DFT results

r2SCAN predicts that the (110) face of monoclinic BaSn3S4 (Pm) has an E_surf of 0.34 J/m².

r2SCAN gives the (100) face of orthorhombic CsSCN (Pnma) an E_surf of 0.13 J/m².

r2SCAN gives the (211) face of cubic Mn3Co4Ga (Im-3m) an E_surf of 2.30 J/m².

r2SCAN+rVV10 gives the (111) face of orthorhombic Sc5Sb2Te2 (Cmce) an E_surf of 1.03 J/m².

r2SCAN predicts that the (11-21) face of hexagonal Al3BC3 (P6_3cm) has an E_surf of 1.95 J/m².

r2SCAN+rVV10 gives the (102) face of orthorhombic Cs2ZnBr4 (Pnma) an E_surf of 0.21 J/m².

r2SCAN gives the (111) surface of ZrNi2 (Fd-3m) (no spin) an E_surf of 2.11 J/m².

r2SCAN gives the (01-12) face of trigonal Ti2W (P-3m1) an E_surf of 2.32 J/m².